Within DFT-PBEsol, antifluorite Rb2Se (biaxially strained by -1.2% in the (001) plane) is found to have a bulk modulus B of 17 GPa.